formula	space group	system	method	remark	result
Ba$_{2}$VInAl$_{2}$S$_{8}$	P-42m	using the Sr$_{2}$VInAl$_{2}$S$_{8}$ cell parameters	MS0	-	calculated band gap E$_{g}$ 1.77 eV
Ti$_{5}$Mo$_{2}$	I4/mmm	-	SevenNet-l3i5 (machine-learned potential)	doubtful: it relaxed to a cell whose proportions differ from the given one's by over 8%	average volume per atom 16.8 A^3/atom
CdPbF6	R-3	at 6 GPa	evGW0@r2SCAN	-	calculated direct gap E$_{g}$,dir 5.840 eV
TiPt$_{8}$	I4/mmm	uniaxially strained by +1% along [001], zero transverse strain	DFT (r2SCAN)	-	calculated band gap E$_{g}$ 0.00 eV
Mn$_{2}$CrSe$_{4}$	P-42m	-	hybrid DFT (HSE06)	doubtful: it includes the strain energy of another functional's geometry	E$_{f}$ -0.52 eV/atom
CrGa$_{2}$	P6/mmm	-	RPA@PBEsol	doubtful: it includes the strain energy of another functional's geometry	E$_{f}$ 0.14 eV/atom
NbVSe$_{4}$	Pm	-	rVV10	-	DOS within ~0.2 eV of E$_{F}$ 0.440 states/eV per atom; spin polarization P close to the Fermi level -56.68 %; isotropic shear modulus μ (Hill approximation) 22.40 GPa; Young's modulus E in the Hill approximation 57.25 GPa; highest spin moment of any atom 1.152 μ_B; Poisson's ratio (Voigt–Reuss–Hill average) 0.278
C$_{10}$H$_{8}$Br$_{2}$F$_{2}$N$_{2}$Pd	P-1	-	rVV10	-	average volume per atom 12.0 A^3/atom